Zr₄FeCoP₂ in No. 6 by r2SCAN => shear modulus of elasticity 85.0 GPa, modulus of elasticity 214 GPa, Poisson ratio 0.26, volumetric mass density 6.66 g cm⁻³, bulk modulus B 150 GPa, elastic anisotropy index Aᵁ 0.24